Simulation summary

formula  symmetry  method  ΔHf [eV/atom]
CuAlSnSe4  I-4  DFT (r2SCAN)  -0.61